Simulation summary

* Sr2TiGeO6 (space group P4/mmm): DFT-HSE06 calculated least direct gap 3.86 eV, calculated band gap with spin-orbit coupling 3.35 eV
* V2BrClF4 (space group No. 11): r2SCAN+U+rVV10 shear modulus 21 GPa, Young's modulus 54 GPa
* YScSe3 (space group No. 62): DFT-r2SCAN net moment 0.00 μB per atom
* MgNiGe (space group No. 129): DFT-r2SCAN resistivity at 300 K of a square wire 8 nm wide in r2SCAN 25.6 μΩ cm
* Pd2Be (space group No. 166): DFT-r2SCAN energy of formation -0.36 eV per atom
* Li3In3Ge2 (space group No. 193): DFT-r2SCAN width of the hyperbolic range of photon energy 0.00 eV, chroma C* 1, lightness L* 92, redness a* 0.00, yellowness b* -1, least plasma energy over polarisations 5.48 eV
* Cu3Co4AuO8 (space group P-6m2): r2SCAN+U volume 10.1 Å³ per atom
* CuMgV2O7 (space group No. 13): r2SCAN+U shear modulus 37 GPa, Young's modulus 97 GPa
* 1T-SnSe2 (space group No. 164): a thermal average over PBEsol's bands (fitted to HSE06's) electrons' conductivity mass on HSE06's bands 0.347 mₑ
* AlTiBO5 (space group No. 2): r2SCAN+U shear modulus 105 GPa, Young's modulus 262 GPa
* KScVO4F (space group Pna21): DFT-HSE06 calculated band gap 5.09 eV
* Nb2MoO8 (space group No. 8): r2SCAN+rVV10 net moment 0.00 μB per atom
* LiSb3Te2 (space group No. 164): DFT-PBEsol shear modulus 26 GPa, Young's modulus 65 GPa
* Cu4S5 (space group No. 121): r2SCAN+rVV10 plasma frequency along a 2.03 eV, plasma frequency along b 2.03 eV, plasma frequency along c 2.37 eV, highest plasma frequency of any direction 2.37 eV
* PbBiO2I(130) (space group No. 63): DFT-r2SCAN surface energy 0.31 J/m²
* KBa3Ta4O12(100) (space group No. 229): DFT-r2SCAN surface energy 1.23 J/m²
* Ti6C2N (space group P42/mnm): DFT-r2SCAN net moment 0.00 μB per atom
* Li3Cd (space group No. 221): DFT-r2SCAN density 2.98 g/cm³, energy above competing phases 17 meV/atom, cohesive energy 1.60 eV/atom, states at Fermi level 0.39 per eV per atom
* Y5Bi3O12 (space group No. 199): DFT-r2SCAN shear modulus 45 GPa, Young's modulus 120 GPa
* La2NiTiO6 (space group P21/m): r2SCAN+U, with HSE06's ε∞ highest vibration at Γ, with the longitudinal shift 722 cm⁻¹
* ordered TlAgHg0.5Zn1.5As2Se6(10-1) (space group No. 5): DFT-r2SCAN ionization potential 5.45 eV
* ordered In0.25Al0.75Sb (space group No. 121): DFT-r2SCAN bulk modulus 53 GPa
* NaRuO2(20-1) (space group No. 12): DFT-r2SCAN work function 3.90 eV
* NaSrLaZn3O6 (space group No. 33): DFT-r2SCAN density 5.64 g/cm³, energy above competing phases 25 meV/atom, cohesive energy 4.61 eV/atom
* Zn2SnS4 (space group No. 82): r2SCANh net moment 0.00 μB per atom
* HfGeS3 (space group No. 161): G0W0 from r2SCAN (with r2SCAN's spin-orbit coupling added) calculated least direct gap by G0W0 with spin-orbit coupling 1.60 eV, calculated excess of the least direct gap over the band gap by G0W0 with spin-orbit coupling 0.02 eV
* Cr3Rh2O12 (space group Pbcn): r2SCAN+U calculated least direct gap 1.05 eV
* Os8Al4Ge3Si6 (space group No. 9): DFT-r2SCAN volume 14.3 Å³ per atom
* C54 TiGe2 (space group Fddd): DFT-r2SCAN energy of formation -0.39 eV per atom
* Zr2O3S (space group P4/nmm): r2SCAN+rVV10 energy of formation -3.31 eV per atom
* AgPb2Ni2V3O12 (space group No. 142): r2SCAN+U volume 12.8 Å³ per atom
* Nb12Ge3Sb (space group No. 65): DFT-r2SCAN density 8.67 g/cm³, cohesive energy 6.04 eV/atom, states at Fermi level 1.312 per eV per atom